DFT results

With rev-vdW-DF2, we obtain for NbSn2S3Se3 (space group P3m1) an energy of formation of -0.53 eV/atom.